[LDA] Bi3InTe6 in Cm, Ge substituting for Bi (site 3 of 3), 1 in 9 (remark: doubtful: it includes the strain energy of another functional's geometry): substitution energy = 0.63 eV
[PET-OMat-S (machine-learned potential)] La₃Au₈Al₃ in P1̄, triclinic, neutral La vacancy (V_{La}) (8-fold site), 28-atom supercell, elemental reference states: formation energy = 3.07 eV
[WC] NiSnF6 in R-3, Pt substituting for Sn, 1 in 4: calculated widest gap near the Fermi level = 1.037 eV, calculated gap between filled and empty levels = 1.037 eV
[BEEF-vdW] Y₂Pt₃Cu in P6₃/mmc, hexagonal: calculated band gap = 0.00 eV